Formula  Symmetry  Theory  In$_3$NP$_2$–Al$_3$NP$_2$ mixing energy (Pm endmembers as reference) [meV atom⁻¹]
AlIn$_2$NP$_2$  #6  DFT (r2SCAN)  35.71